Calculated properties

Cd2Mg2Se3Te in No. 160, (11-20) facet, 4.3 Å thick / r2SCAN+D3(BJ)-ATM / EA: 3.30 eV
Mo4Pd7Pt in No. 5 / DFT-r2SCAN / average volume per atom: 14.9 Å3/atom